formula & symmetry & case & theory & result \\
\hline
SrY₂Cl₈ & P4/mmm & - & DFT (PBEsol) & directionally averaged hole effective mass (harmonic mean) 1.107 m_e \\
Mn5Pt & Cmmm & +3.38% shear strain between [001] and [100] & DFT-LDA & magnetic moment 0.00 μ_B/atom \\